Ti5NbIr6 (space group Immm) | r²SCAN+SOC | electronic density of states near the Fermi level (within about 0.4 eV) 0.568 states/eV per atom
triclinic Al3Cu2Ir2Ru3 (space group P-1), Ru_Ir^0 defect, cell size N_atoms = 30 | r²SCAN+SOC | electronic density of states near the Fermi level (within about 0.4 eV) 0.867 states/eV per atom
triclinic Ge2SbSe3 (space group P-1), Va_Ge^0 defect (3-fold site), cell size N_atoms = 36 | hybrid DFT (HSE06) | electronic density of states near the Fermi level (within about 0.4 eV) 0.197 states/eV per atom
L21 SnNiRh2, Ag_Rh defect, 1 out of 16 | AM05 | electronic density of states near the Fermi level (within about 0.4 eV) 1.300 states/eV per atom | total spin magnetic moment of the cell 5.835 μB | largest atomic spin magnetic moment 0.492 μB
PdNi2S4 (space group I41/amd) | DFT (r2SCAN) | electronic density of states near the Fermi level (within about 0.4 eV) 0.540 states/eV per atom
monoclinic Pt4SSe6Te (space group Cm), Va_Pt^0 defect (site 3 of 4), cell size N_atoms = 24 | DFT (LDA) | electronic density of states near the Fermi level (within about 0.4 eV) 0.484 states/eV per atom
tetragonal Si4CSn2Ge (space group P-4m2) | SCAN | electronic density of states near the Fermi level (within about 0.4 eV) 0.207 states/eV per atom
cubic Al16Ni7Ti6 (space group Fm-3m), Zn_Al defect (12-fold site), 1 out of 16 | BEEF-vdW | electronic density of states near the Fermi level (within about 0.4 eV) 0.450 states/eV per atom
trigonal ordered InP0.5Sb0.5 (space group P3m1), Ge_P defect, 1 out of 9 | hybrid DFT (HSE06) | electronic density of states near the Fermi level (within about 0.4 eV) 0.127 states/eV per atom
L12-ordered CuAu3, Hf_Cu defect, 1 out of 8 | DFT (r2SCAN) | electronic density of states near the Fermi level (within about 0.4 eV) 0.350 states/eV per atom
hexagonal Ru3TbB2 (space group P6/mmm), O_B defect, O doping level: 8.33% | DFT-PBEsol | electronic density of states near the Fermi level (within about 0.4 eV) 1.318 states/eV per atom | spin polarisation of the electronic states near the Fermi level -52.64 % | total spin magnetic moment of the cell 36.48 μB | largest atomic spin magnetic moment 5.958 μB
cubic AgPt4La (space group F-43m), Ni_Pt defect, 1 out of 16 | DFT (r2SCAN) | electronic density of states near the Fermi level (within about 0.4 eV) 0.588 states/eV per atom
cubic ZnMn3C (space group Pm-3m), P_C defect, P doping level: 14.3% | DFT-PBEsol | electronic density of states near the Fermi level (within about 0.4 eV) 0.892 states/eV per atom | spin polarisation of the electronic states near the Fermi level -19.21 % | total spin magnetic moment of the cell 37.53 μB | largest atomic spin magnetic moment 1.711 μB
hexagonal Co5W (space group P-62m), Ta_W defect, 1 out of 6 | DFT-PBEsol | electronic density of states near the Fermi level (within about 0.4 eV) 1.186 states/eV per atom | spin polarisation of the electronic states near the Fermi level -16.54 % | total spin magnetic moment of the cell 22.21 μB | largest atomic spin magnetic moment 0.885 μB
tetragonal Pt5ScSi (space group P4/mmm) | TM | electronic density of states near the Fermi level (within about 0.4 eV) 0.345 states/eV per atom
Bi5S8 (space group F-43m) | HSE12 | electronic density of states near the Fermi level (within about 0.4 eV) 0.210 states/eV per atom
BaMgSnAs2 (space group Cc), K substituting for Ba, 1 in 6 | AM05 | electronic density of states near the Fermi level (within about 0.4 eV) 0.135 states/eV per atom
hexagonal MnB2 (space group P6/mmm), Va_B^0 defect, cell size N_atoms = 24 | DFT-PBEsol | electronic density of states near the Fermi level (within about 0.4 eV) 0.342 states/eV per atom | total spin magnetic moment of the cell 0.000 μB | largest atomic spin magnetic moment 2.064 μB
tetragonal AlGa3In4Se8 (space group P-42m), Va_Se^0 defect (next to 2 Ga), cell size N_atoms = 32 | hybrid DFT (HSE06) | electronic density of states near the Fermi level (within about 0.4 eV) 0.112 states/eV per atom
hexagonal GaCu6Au (space group P-6m2), Va_Cu^0 defect (site 2 of 2), cell size N_atoms = 24 | DFT (LDA) | electronic density of states near the Fermi level (within about 0.4 eV) 0.287 states/eV per atom
La8As3PSe4 (space group R-3m), Y substituting for La (next to 2 As, 1 P and 3 Se), 1 in 16 | r²SCAN+SOC | electronic density of states near the Fermi level (within about 0.4 eV) 0.416 states/eV per atom
FeCoNiAl (space group F-43m), Mn substituting for Co, 1 in 8 | DFT (r2SCAN) | electronic density of states near the Fermi level (within about 0.4 eV) 0.526 states/eV per atom | spin polarisation of the electronic states near the Fermi level -42.95 % | largest atomic spin magnetic moment 3.156 μB
hexagonal Cu2Ni3Ca (space group P6/mmm), Au_Ni defect, 1 out of 18 | OFR2 | electronic density of states near the Fermi level (within about 0.4 eV) 0.920 states/eV per atom
monoclinic IrY2Si (space group C2), Au_Ir defect, 1 out of 7 | mBEEF | electronic density of states near the Fermi level (within about 0.4 eV) 0.705 states/eV per atom